First-principles data

r2SCAN gives N<sub>6</sub>Y (P6<sub>3</sub>/m) a volume per atom of 16.5 Å^3/atom.
r2SCAN predicts that CeO<sub>4</sub>Th (I4<sub>1</sub>/amd) has a volume per atom of 14.0 Å^3/atom.
r2SCAN+rVV10 predicts that NaHgSb (Pnma) has a volume per atom of 29.7 Å^3/atom.
r2SCAN predicts that Cu<sub>3</sub>Se<sub>4</sub>Ti (P-43m) has a volume per atom of 22.3 Å^3/atom.
HSE06 predicts that O<sub>3</sub>PoRa (R3c) has a volume per atom of 18.3 Å^3/atom.
r2SCAN predicts that FeLaN<sub>2</sub> (P3<sub>1</sub>21) has a volume per atom of 14.8 Å^3/atom.
PBE gives NbCrSi (P-62m) a volume per atom of 14.1 Å^3/atom.
r2SCAN predicts that F<sub>6</sub>HfK<sub>2</sub> (P-3m1) has a volume per atom of 15.6 Å^3/atom.